Calculated properties

r2SCAN+SOC gives a La substitutional on Ca in Mg<sub>3</sub>CaBa<sub>2</sub> (No. 123) (1 out of 4) a substitution energy of -0.10 eV. HSE06+D3(BJ) gives an In substitutional on Nb (site 2 of 2) in NbSe<sub>2</sub> (No. 194) (1 out of 12) (remark: doubtful: it includes the strain energy of another functional's geometry) a substitution energy of 3.50 eV. BEEF-vdW predicts that a Br substitutional on S (site 2 of 3) in Ta<sub>2</sub>PtS<sub>6</sub> (No. 12) (1 out of 18) (remark: doubtful: it includes the strain energy of another functional's geometry) has a substitution energy of 0.48 eV. r²SCAN gives a Pb substitutional on As in RhLaAsO (No. 129) (1 out of 8) a substitution energy of 1.15 eV. PET-OMat-S (machine-learned potential) predicts that a Pd substitutional on Ca in Ta<sub>2</sub>Ca<sub>2</sub>O<sub>7</sub> (No. 227) (1 out of 8) has a substitution energy of 6.86 eV. GGA-PBEsol predicts that a Li substitutional on Au (next to 10 Au and 2 Sn) in zeta′-SnAu<sub>5</sub> (1 out of 20) has a substitution energy of -1.29 eV. TM gives a Mo substitutional on Sc in NiAs-type ScTe (1 out of 24) (remark: doubtful: it includes the strain energy of another functional's geometry) a substitution energy of 3.34 eV. PET-OMAD-S (machine-learned potential) predicts that a Ga substitutional on Ge (next to 1 Ge and 3 Si) in SnGeSi<sub>4</sub> (No. 156) (1 out of 6) has a substitution energy of -0.04 eV. SevenNet-l3i5 (machine-learned potential) predicts that a Co substitutional on Pt (next to 4 Cu and 8 Pt) in CuPt<sub>6</sub>Sb (No. 123) (1 out of 24) has a substitution energy of 0.19 eV. SevenNet-l3i5 (machine-learned potential) predicts that P substituting for C (next to 3 Hf and 3 Zr) in Hf2Zr3C2N3 (R3m) (1 in 8) has a substitution energy of 0.25 eV. revTPSS predicts that substitutional Be (12-fold site) in Cr (No. 223) (1 out of 32) (remark: doubtful: it includes the strain energy of another functional's geometry) has a substitution energy of -0.03 eV. HSE predicts that a Ga substitutional on As in Sc<sub>4</sub>AsS<sub>4</sub> (No. 87) (1 out of 4) has a substitution energy of 2.54 eV. PET-OMat-S (machine-learned potential) gives Zn substituting for Al in Mo3Al2C (P4132) (1 in 16) (remark: doubtful: the cells may differ in a second way, such as a distortion that only some of them made, so their differences needn't come from the stated change) a substitution energy of 0.28 eV. PET-OMAD-S (machine-learned potential) gives Pt substituting for Pd (next to 6 Au and 6 Pd) in Pd5Au6 (C2/m) (1 in 15) a substitution energy of 0.13 eV. r²SCAN predicts that an In substitutional on Sn in A15 SnMo<sub>3</sub> (No. 223) (1 out of 8) has a substitution energy of 0.24 eV. PET-OMat-S (machine-learned potential) predicts that a Bi substitutional on Sn (next to 4 S and 2 Se) in ordered HfSnS<sub>3.5</sub>Se<sub>0.5</sub> (No. 6) (1 out of 4) (remark: doubtful: it includes the strain energy of another functional's geometry) has a substitution energy of 0.86 eV. GGA-PBEsol gives a P substitutional on Ge (site 4 of 5) in SnGe<sub>5</sub> (No. 186) (1 out of 40) (remark: doubtful) a substitution energy of 0.42 eV. HSE gives a S substitutional on O (5-fold site) in Ta<sub>2</sub>Ba<sub>4</sub>O<sub>9</sub> (No. 176) (1 out of 18) (remark: doubtful) a substitution energy of 2.80 eV. GGA-PBEsol predicts that a Zn substitutional on Ni in NiCa<sub>4</sub> (No. 166) (1 out of 7) has a substitution energy of 0.08 eV. HSE gives a Ta substitutional on Zr in Al<sub>5</sub>CuZr<sub>2</sub> (No. 55) (1 out of 8) a substitution energy of 1.08 eV. MACE-MPA-0 (machine-learned potential) predicts that a Te substitutional on I (site 2 of 4) in MoI<sub>3</sub> (No. 59) (1 out of 24) (remark: doubtful: it includes the strain energy of another functional's geometry) has a substitution energy of 0.44 eV. GGA-PBEsol gives an In substitutional on Ge (4-fold site) in Au<sub>4</sub>MgSr<sub>2</sub>Ge<sub>3</sub> (No. 21) (1 out of 9) a substitution energy of -0.03 eV. GGA-PBEsol predicts that a Ti substitutional on Ca in Ga<sub>4</sub>Au<sub>2</sub>YCa (No. 38) (1 out of 4) has a substitution energy of 1.50 eV. MACE-MPA-0 (machine-learned potential) predicts that a Ge substitutional on Sb (6-fold site) in V<sub>3</sub>CaSb<sub>4</sub> (No. 69) (1 out of 16) has a substitution energy of 0.08 eV.